Computed values

Compound & Symmetry & Case & Functional & Result \\
\hline
CrTaO4 & I41md & spins alternating (001) planes & GGA-PBE & maximum atom-resolved spin moment 2.922 μ_B \\
FeB-type hafnium monosilicide & - & - & rev-vdW-DF2 & electronic density of states near the Fermi level (within about 0.2 eV) 0.231 states/eV per atom \\